Computed values

With r2SCAN meta-GGA, we obtain for Pt₄Ge₅ (platinum germanide) (Pmn2₁, #31) a density of 12.30 g/cm³, an energy above competing phases of 4 meV/atom, a cohesive energy of 5.11 eV/atom and a states at Fermi level of 0.22 per eV per atom.
Calculations on Cs₂Cm₂O₅ (Imma, #74) with r2SCAN meta-GGA yield a density of 7.82 g/cm³, an energy above competing phases of 87 meV/atom, a cohesive energy of 4.95 eV/atom and a states at Fermi level of 0.13 per eV per atom.